First-principles data

When a K interstitial defect in luzonite-type Ga0.75Al0.25As (atomically ordered alloy) is calculated with DD-RSH-CAM (remark: the carriers may be the host's own; a lower state may be missing; a further charge may be stable; this method missed its lab check), the only stable charge is 1 e.